Simulation summary

r2SCAN+rVV10 predicts that the reaction Al-O + H2S → Al-SH + H-O of one molecule with one Al-O bond in a-Al₂O₃ (product of attack at the Al of one AlO5 unit, on a typical 1.82 Å bond whose leaving O was shared by 3 Al at 118° and 132° to it) (remark: a learned potential made the glass; other bonds change too; the attacked bond doesn't fully break) has a Bader charge on the attacked Al atom of 2.50 e, a Bader charge of the leaving oxygen of -1.52 e, a Bader charge on the S atom of the molecule of -1.13 e and a QTAIM charge of the transferred H atom of 0.64 e. r2SCAN+rVV10 gives the reaction Al-N + H2O → Al-OH + H-N of one molecule with one Al-N bond in a-Al₃O₃N (at one 1.87 Å bond picked for a low transition state, with the attacked Al bonded to 3 O and 1 N, and the leaving N to 4 Al at angles of 87°, 116° and 129° to the bond, with the molecule beside it, before it reacts) (remark: a learned potential made the glass; other bonds change too) a Bader charge on the attacked Al atom of 2.46 e, a Bader charge of the leaving nitrogen of -2.35 e, a Bader charge on the O atom of the molecule of -1.35 e and a QTAIM charge of the transferred H atom of 0.66 e. r2SCAN+rVV10 gives the reaction Al-O + H2O → Al-OH + H-O of one molecule with one Al-O bond in a-MgAl₂O₄ (at one 1.82 Å bond picked as typical, with the attacked Al bonded to 5 O, and the leaving O to 2 Al and 1 Mg at angles of 98° and 116° to the bond, before the molecule comes) (remark: a learned potential made the glass) a Bader charge on the attacked Al atom of 2.49 e and a Bader charge of the leaving oxygen of -1.66 e. r2SCAN+rVV10 gives the reaction Al-O + NH3 → Al-NH2 + H-O of one molecule with one Al-O bond in a-Zr₂Al₂O₇ (at one 1.78 Å bond picked as typical, with the attacked Al bonded to 5 O, and the leaving O to 2 Al and 1 Zr at angles of 95° and 136° to the bond, before the molecule comes) (remark: a learned potential made the glass) a Bader charge on the attacked Al atom of 2.50 e and a Bader charge of the leaving oxygen of -1.57 e.